- aqueous conversion of [RuO2F(OH)2]⁻ (trigonal bipyramidal, singlet) to [RuO2F(OH)2]⁻ (trigonal bipyramidal, triplet): LC-ωPBE-D3(BJ)/SMD//B3LYP-D4 with no outer waters (remark: not checked against measurements; a closed shell was kept, though an open one is lower) standard Gibbs energy change at 25 °C -12.8 kJ/mol
- gas-phase reaction MoOF4 → MoF4 + O: a collision-limit estimate on ωB97M-V//PBE0-D3(BJ) (remark: not checked against measurements; unsure, as CCSD(T) disagrees) log10 of an upper bound on the high-pressure rate constant in s⁻¹ (200 °C) -41.7, log10 of an upper bound on the high-pressure rate constant in s⁻¹ (300 °C) -31.2, log10 of an upper bound on the high-pressure rate constant in s⁻¹ (400 °C) -23.8